DFT results

HfTi₃N (space group Amm2)
functional: RPA@r2SCAN
energy of formation: -0.7 eV per atom

VZnCd₂Ga₃ (space group C2/m)
functional: PET-MAD-S 1.6 (machine-learned potential)
energy of formation: 0.0 eV per atom

Cd₅S₃Se₂ (space group Cm)
functional: r2SCAN+rVV10
calculated widest gap near the Fermi level: 1.174 eV
calculated gap between filled and empty levels: 1.174 eV

CoPd₃Ni₃(11-20) surface (space group R3m), 5.2 Å film
functional: DFT (PBEsol)
work function: 4.8 eV

Ag₂Cu₅Al₅ (space group P3m1), neutral copper-on-aluminum antisite (Cu_Al) (site 5 of 5), 48-atom cell, from the pure elements
functional: DFT (PBEsol)
remark: doubtful
defect formation energy: -0.5 eV

La₂ScGe₂, (100) film, about 8 Å thick (on the ordered crystal's own axes), with Ce for the outermost La
functional: DFT (PBEsol)
mean distance to the nearest neighbour: 2.830 Å
height between the outermost atoms: 6.120 Å
distance from a replaced site to the nearest atom of the rest of the film: 3.012 Å

SrScAs (space group I4/mmm), (100) surface, 8.7 Å film
functional: BEEF-vdW
work function: 3.3 eV

SrMgPdZn (space group R3m), K substituting for Sr, 1 in 13
functional: r2SCAN meta-GGA
lattice constant a: 4.570 Å
lattice constant c: 16.35 Å
mean distance from the doped site to its 14 nearest neighbours: 3.635 Å
change in volume per atom: 0.659 %